| Compound | Symmetry | System | Functional | Result |
|---|---|---|---|---|
| Sn6Si3Ge | #44 | - | GGA-PBEsol | electronic DOS in a window of about ±0.4 eV centered on the Fermi energy 0.133 states/eV per atom; G_H 28.32 GPa; VRH Young's modulus 72.24 GPa; maximum phonon frequency at Γ (simulation cell) 370.3 cm^-1; mixing enthalpy with respect to Imma Sn3Si2 and Imma Sn3Ge2 2.651 meV atom⁻¹; Poisson's ratio (Voigt–Reuss–Hill average) 0.275 |
| Al6CuIr | #123 | - | r²SCAN | electronic DOS in a window of about ±0.4 eV centered on the Fermi energy 0.383 states/eV per atom |
| Al3Rh2Hf3 | #189 | neutral antisite Rh on the Hf sublattice (Rh_Hf), 24 atoms/cell | HISS | electronic DOS in a window of about ±0.4 eV centered on the Fermi energy 0.378 states/eV per atom |
| Ag3Au7 | #2 | neutral antisite Ag on the Au sublattice (Ag_Au) (site 1 of 4), 30 atoms/cell | HISS | electronic DOS in a window of about ±0.4 eV centered on the Fermi energy 0.205 states/eV per atom |
| Bi2Sr3O | #63 | - | r²SCAN+D3(BJ) | electronic DOS in a window of about ±0.4 eV centered on the Fermi energy 0.172 states/eV per atom |
| AuMgSb | #119 | Te dopant on a Sb site (Te_Sb), -2% (001) epitaxial strain, dopant fraction 1/8 | HSE | electronic DOS in a window of about ±0.4 eV centered on the Fermi energy 0.167 states/eV per atom |
| TaHf2S4Se2 | #2 | - | BEEF-vdW | electronic DOS in a window of about ±0.4 eV centered on the Fermi energy 0.308 states/eV per atom |
| GaTiHfSi2 | #8 | - | r²SCAN | electronic DOS in a window of about ±0.4 eV centered on the Fermi energy 0.460 states/eV per atom; mixing enthalpy with respect to Immm Hf2GaSi2 and Immm Ti2GaSi2 11.99 meV atom⁻¹ |
| AlGa3NAs3 | #25 | neutral As vacancy (V_As) (site 2 of 3), 32 atoms/cell | GGA-PBEsol | electronic DOS in a window of about ±0.4 eV centered on the Fermi energy 0.124 states/eV per atom |
| Mo9PtNiCu | P4mm | Nb substituting for Mo (next to 8 Mo and 4 Ni), 1 in 36 | SCAN+rVV10 | electronic DOS in a window of about ±0.4 eV centered on the Fermi energy 0.736 states/eV per atom |
| Sc2AsS | #166 | - | HSE | electronic DOS in a window of about ±0.4 eV centered on the Fermi energy 0.320 states/eV per atom |
| Ni6Pd | #166 | Co dopant on a Ni site (Co_Ni) (site 2 of 3), dopant: Co, 16.7% | vdW-DF2 | electronic DOS in a window of about ±0.4 eV centered on the Fermi energy 1.405 states/eV per atom; spin polarization near the Fermi level -57.78 %; cell spin magnetic moment 4.829 Bohr magnetons; maximum local spin moment 1.629 Bohr magnetons |
| CoZrSiGe | #160 | As dopant on a Si site (As_Si), dopant: As, 25% | BEEF-vdW | electronic DOS in a window of about ±0.4 eV centered on the Fermi energy 0.552 states/eV per atom |
| Ga3AlRh4Li8 | #215 | Hg dopant on a Ga site (Hg_Ga), site fraction 1/6 | SCAN | electronic DOS in a window of about ±0.4 eV centered on the Fermi energy 0.311 states/eV per atom |
| Ga2Rh2Sr | #139 | neutral Ga vacancy (V_Ga), 25 atoms/cell | HSE | electronic DOS in a window of about ±0.4 eV centered on the Fermi energy 0.244 states/eV per atom |
| Ga4AgAu3Sr2 | #115 | neutral Au vacancy (V_Au) (5-fold site), 30 atoms/cell | vdW-DF-C09 | electronic DOS in a window of about ±0.4 eV centered on the Fermi energy 0.462 states/eV per atom |